First-principles data

formula, system, method, remark, ¹⁷O quadrupole coupling C_Q (eQV_zz/h) [MHz]
a-InGaZnO₄ obtained at a quenching rate of 270 K ps⁻¹, "O atom (bonded to 1 In and 2 Ga; 2.90 Å from the defect) at interstitial H (charge -1; as H on metal; nearest metals Ga at 1.6 Å, Zn at 2.3 Å, Zn at 2.5 Å, In at 3.1 Å and Ga at 3.1 Å)", HSE06 on r2SCAN geometries, such values missed their lab check; a learned potential made the glass; usually not the lowest form at this charge, 4.77